Computed values

## NaCuMg2F8 (Cmmm)
DFT-HSE06 results
theoretical minimum direct band gap: 3.43 eV